formula; case; functional; remark; log₁₀ of the uptake-rate ratio of TaN(100) to HfO2 at 250 °C; log₁₀ of the uptake-rate ratio of TaN(100) to HfO2 at 400 °C; log₁₀ of the uptake-rate ratio of TaN(100) to HfO2 at 550 °C
bare cubic TaN(100), distorted versus amorphous HfO2 with 6.7 OH per nm²; initial uptake of MoO2Cl2 with no inhibitor, precursor at 10 Pa; transition-state theory on r2SCAN+rVV10 (no better than guessing on published processes); "this method missed its lab check on sticking probabilities; first steps on ideal surfaces, not a film's selectivity; one patch of a glass that a learned potential made; this approach missed its lab check on selectivity; uptake on TaN(100) may be too high"; 0.0; 0.0; 0.0